Calculations on a 2D sheet of Mn2CoO6 in C2/m, #12 (1 monolayer) with HSEsol (remark: not the ground state) yield a net moment of 0.78 μB per atom.